| compound | symmetry | case | theory | remark | result |
|---|---|---|---|---|---|
| gas-phase reaction WCl(NH2)⁻ → WCl⁻ + NH2 | - | - | ωB97M-V//ωB97X-D3(BJ) | not checked against measurements | energy change on dissociation at 0 K 3.89 eV |
| CH3C(C)CH* dissociation into CH3CCH* and C* on the Al/Sc-terminated Al3Sc(111) surface | - | - | rev-vdW-DF2 | - | stretched C–C distance of the dissociating bond in the transition state 2.02 Å; magnitude of the imaginary frequency at the transition state in the rigid-slab approximation 258 cm-1; net adsorbate charge at the transition state from Bader analysis -4.14 e; ZPVE correction to the forward barrier height -0.05 eV |
| an isolated pair of neutral H and Br atoms | - | lowest electronic state found, head-on collision, by centre-of-mass energy | scalar-relativistic LDA | not checked against measurements | closest-approach distance at 1000 eV 0.1701 Å; closest-approach distance at 3000 eV 0.0887 Å |
| beta-Si3N4 | P63/m | interstitial Si, net spin 0 μB at charge +2 and 1 μB at charge +1 | r2SCAN + one-dimensional multiphonon theory with HSE06 coupling | such values missed their lab check badly, and real capture can be far faster | direct MPE hole capture cross section at room temperature (initial charge +1) 3.1e-21 cm² |